Task: estimate the HSE06 result for Cd2Mg4S5Se (P3m1, #156) (+1.5% shear strain between [11-20] and [0001]).
Answer: mean electron effective mass 0.26 m_e

Task: estimate the r2SCAN result for Ag4TeO4S (P213, #198) (at 10 GPa).
Answer: mean electron effective mass 0.35 m_e